the gas-phase protolysis MoH2Cp2 + HCOOH → MoH(HCOO)Cp2 + H2 was studied in ωB97X-D3(BJ), where its bond length r(Mo–H) (reactant 1, reacting bond) equals 1.67 Å, its Mayer bond order of the reacting Mo-H bond in the first reactant equals 0.84, its Hirshfeld charge q_Mo in reactant 1 equals 0.35 e, its second reactant's reacting H–O bond length equals 0.97 Å and its Mayer bond order of the reacting H-O bond in the second reactant equals 0.95.
Within ωB97X-D3(BJ), gaseous MoH(CO)⁺ (quintet, cation of: carbonylhydridomolybdenum) is found to have a distance between Mo and H of 1.666 Å, a distance between Mo and C of 2.127 Å and a C–Mo–H valence angle of 78 deg.
the vapor-phase ligand metathesis of MoI4 with AlH(CH3)2 giving MoHI3 and Al(CH3)2I was studied in ωB97X-D3(BJ), where its length of the new molybdenum–hydrogen bond in the first reaction product equals 1.65 Å, its Mo–H Mayer bond order in the first product (new bond) equals 0.97, its Hirshfeld charge q(Mo) in the first product equals 0.36 e, its d(Al–I) of the new bond in the second product equals 2.47 Å, its second-product Mayer bond order for the newly created Al–I bond equals 1.13 and its Hirshfeld charge on Al in the second product equals 0.53 e.
Within ωB97X-D3(BJ), the reactant complex of the gas-phase insertion MoH2Cp2 + SiF2 → MoH(SiHF2)Cp2 (multiplicity = 1) is found to have a Mo–H distance (bond broken in the reaction) of 1.70 Å, a Mo-H Mayer bond order (bond broken by the reaction) of 0.69, a Mo-Si bond distance (bond that forms during the reaction) of 3.13 Å, a Mayer bond order for the molybdenum–silicon bond established in the course of the reaction of 0.39, a Si-H bond distance (bond that forms during the reaction) of 2.00 Å and a Mayer bond order for the silicon–hydrogen bond established in the course of the reaction of 0.19.
gaseous MoH4 (name: molybdenum tetrahydride) was studied in ωB97X-D3(BJ), where its centre-to-ligand Mo–H distance equals 1.687 Å, its smallest angle between two Mo–H bonds at the same Mo atom equals 109 deg and its widest H–Mo–H angle equals 110 deg.
Within ωB97X-D3(BJ), the transition state of the gas-phase protolysis MoH2Cp2 + HI → MoHCp2I + H2 (on the singlet surface) is found to have a Mo···H separation in the bond undergoing cleavage of 2.41 Å, a MBO of the breaking Mo–H bond of 0.18, a H···I separation in the bond undergoing cleavage of 2.63 Å, a MBO of the breaking H–I bond of 0.04, an incipient Mo–I bond distance of 3.54 Å and a Mayer's bond order for the nascent molybdenum-iodine bond of 0.33.
the product complex of the gas-phase protolysis MoH2Cp2 + N2H4 → MoH(NH2NH)Cp2 + H2 (singlet) was studied in ωB97X-D3(BJ), where its Mo–H distance (bond broken in the reaction) equals 4.40 Å, its Mo-H Mayer bond order (bond broken by the reaction) equals 0.00, its H–N distance (bond broken in the reaction) equals 2.30 Å, its H-N Mayer bond order (bond broken by the reaction) equals 0.03, its Mo-N bond distance (bond that forms during the reaction) equals 2.18 Å and its Mayer bond order for the molybdenum–nitrogen bond established in the course of the reaction equals 0.75.
Within ωB97X-D3(BJ), gaseous MoH(CO) (name: carbonylhydridomolybdenum) is found to have a distance between Mo and H of 1.808 Å, a distance between Mo and C of 2.163 Å and a C–Mo–H valence angle of 180 deg.
the reactant complex of the gas-phase oxidative addition MoCp(CO)(NO) + SiH2Cl2 → Mo(SiH2Cl)CpCl(CO)(NO) (singlet) was studied in ωB97X-D3(BJ), where its length of the extra molybdenum-hydrogen bond connecting the two reaction partners equals 1.73 Å, its Mayer bond order of the extra molybdenum–hydrogen bond connecting the two reactant fragments equals 0.62 and its q_Hirshfeld (first reactant fragment) equals 0.24 e.
the gas-phase ligand exchange MoH2Cp2 + AlI3 → MoHCp2I + AlHI2 was studied in ωB97X-D3(BJ), where its bond length r(Mo–H) (reactant 1, reacting bond) equals 1.67 Å, its Mayer bond order of the reacting Mo-H bond in the first reactant equals 0.84, its Hirshfeld charge q_Mo in reactant 1 equals 0.35 e, its second reactant's reacting Al–I bond length equals 2.43 Å, its Mayer bond order of the reacting Al-I bond in the second reactant equals 1.29 and its Al Hirshfeld charge (reactant 2) equals 0.35 e.